Calculated properties

* Hf2Ta3Nb2C7 [I4mm]: HISS mean density of states in a window of roughly ±0.4 eV centred on EF 0.226 states/eV per atom
* rhombohedral Ti4WC4N [R-3m, No. 166], neutral carbon vacancy defect (next to 3 Ti and 3 W), 40-atom cell: r²SCAN mean density of states in a window of roughly ±0.4 eV centred on EF 0.294 states/eV per atom
* trigonal Ga3N2P [P3m1, No. 156], neutral gallium vacancy defect (next to 3 N), 24-atom cell: PBEsol mean density of states in a window of roughly ±0.4 eV centred on EF 0.289 states/eV per atom
* D022 NbPd3 [I4/mmm], V substituting for Nb, 1 in 9: r²SCAN mean density of states in a window of roughly ±0.4 eV centred on EF 0.486 states/eV per atom, spin polarisation near the Fermi level 9.06 %, net magnetic moment of the simulation cell (spin only) 1.918 μB, highest spin moment of any atom 2.042 μB